| crystal | symmetry | functional | vibrational frequency with the highest IR intensity [cm^-1] | integrated IR intensity (strongest peak) [km/mol] | total infrared intensity [km/mol] | largest ω_LO among the polar modes [cm^-1] |
|---|---|---|---|---|---|---|
| MgSrSF2 | P4mm | r²SCAN | 299 | 359 | 1573 | 462 |
| MnAg2GeSe4 | Pmn21 | r2SCAN+rVV10 and PBEsol+U | 256 | 195 | 1079 | 287 |
| Mg2CaAs2 | P-3m1 | r²SCAN | 262 | 891 | 1814 | 313 |
| Na3Sr3GaP4 | P63mc | r2SCAN+rVV10 and r2SCAN | 196 | 1123 | 4339 | 329 |
| Mg4Se3S | Pmn21 | r2SCAN+rVV10 and r2SCAN | 266 | 540 | 2510 | 383 |
| TiFeO3 | Cc | r2SCAN+U and HSE06 | 366 | 783 | 6828 | 786 |
| Al4SrS7 | Pmn21 | r²SCAN | 421 | 764 | 5365 | 552 |
| CrGaSe3 | Pnma | r2SCAN and PBEsol+U | 249 | 271 | 820 | 297 |
| ZnN6 | P21/c | r2SCAN+rVV10 and r2SCAN | 2212 | 1804 | 3870 | 2275 |
| CdGe2O5 | P-1 | r²SCAN | 705 | 822 | 5511 | 846 |
| Cr2CaSe4 | P2/m | r2SCAN and HSE06 | 236 | 628 | 1996 | 297 |
| VTa2Sr3O9 | P-3m1 | r2SCAN+U and HSE06 | 594 | 3087 | 16072 | 856 |
| PrTm3S6 | P21/m | r²SCAN | 189 | 1194 | 4809 | 352 |
| Cu2Lu2O5 | Pna21 | r2SCAN and HSE06 | 422 | 1358 | 5482 | 648 |
| Er2BaS4 | Pnma | r²SCAN | 184 | 1108 | 3159 | 332 |
| AlAsS4 | I222 | r2SCAN+rVV10 and r2SCAN | 382 | 1045 | 1713 | 528 |
| Lu2CaS4 | Pnma | r²SCAN | 201 | 876 | 3306 | 342 |
| ScLa2SbO7 | Imma | r²SCAN | 362 | 1863 | 10289 | 696 |
| Na2FeSO4F3 | P21/m | r2SCAN+U and HSE06 | 981 | 1111 | 5224 | 1269 |
| Pb4(CO3)Cl6·H2O | P21/m | r2SCAN+rVV10 and r2SCAN | 1452 | 2233 | 9857 | 3589 |
| C10H10Br4MnN2 | C2/c | r2SCAN+rVV10 and HSE06 | 3248 | 3684 | 7641 | 3270 |
| Zn2TeO3F2 | Pnma | r²SCAN | 678 | 662 | 3522 | 781 |
| TiCu4S4 | I-42m | r²SCAN | 440 | 738 | 1206 | 455 |
| orthorhombic CuGeO3 | - | PBEsol+U | 523 | 639 | 2480 | 833 |